Calculations on interstitial Ru in 4H-SiC (P63mc) (4H polytype, charge +1, spin 1/2, about Cs symmetry, nucleus: Si with 4 C at 1.78 to 2.02 Å and 1 Ru at 2.14 Å, 2.14 Å from the atom with the most spin) with DFT-HSE06 (remark: the isotropic part lacks core polarization) yield a weakest principal silicon-29 hyperfine coupling of 1.89 MHz, a ²⁹Si principal hyperfine coupling constant (intermediate in magnitude) of 3.16 MHz and a ²⁹Si HF tensor principal value Aii (largest in magnitude) of -17.0 MHz.
Calculations on the Pt_Si–Liᵢ pair in diamond cubic Si (Fd3̄m, No. 227) (charge 0, spin 1/2, about C1 symmetry, nucleus: Pt with 4 Si at 2.34 to 2.36 Å and 1 Li at 2.50 Å, part of the defect and with the most spin) with DFT-HSE06 (remark: transition-metal guests' couplings missed their lab check; the ground state is unsure; much of the isotropic part may be the PAW potential's error; the orbital term is left out, and may be large) yield an isotropic ¹⁹⁵Pt hyperfine coupling constant A_iso of -334 MHz.
With r2SCAN+rVV10, we obtain for a gain peak (mostly the O-H stretch of OH bonded to two Hf; the lower in wavenumber of 2 such) in the infrared difference spectrum (after less before, reacting groups only, field normal to the surface, 20 cm-1 line width) of the step O-HfCl3* + H2O → O-HfCl2(OH)* + HCl (earlier: HfCl4 binds at O-H and loses Cl as HCl) on amorphous HfO2 with 6.7 OH per nm² (1.2 nm² cell) (remark: not checked against measurements; one small patch, and a learned potential made the glass; the product may have lower forms) an increase in IIR per cell, reported as one line of the same peak amplitude of 13 km/mol.
Calculations on scission of AlH(CH₃)₂* into AlH(CH₃)* and CH₃* on Al-terminated θ CuAl₂ (001), precovered with 2.2 1-(dimethylamino)-2-propanolate per nm² (1.83 nm² cell, dmap: 1-dimethylamino-2-propoxide) with r2SCAN+rVV10//rev-vdW-DF2 (remark: the same calculation in rev-vdW-DF2 missed its lab check on clean surfaces' barriers; the surface itself rearranges; the layer rearranges into a higher form than its reference, and a lower one may exist; it binds differently on the clean surface; the clean surface's cell may differ in width) yield a transition-state energy relative to that on the clean surface, both referenced to the gas phase of 0.90 eV.